DFT results

According to HSE06 hybrid DFT, RbBeSb (P-6m2, No. 187) has a lowest optical phonon at the zone centre (negative if imaginary) of 68.33 cm⁻¹. At the rev-vdW-DF2 level, LiO2Cl (Cmcm) (at 2 GPa) (remark: doubtful: the differences between the cells may be largely numerical noise or rounding) shows a lowest optical phonon at the zone centre (negative if imaginary) of 48.36 cm⁻¹.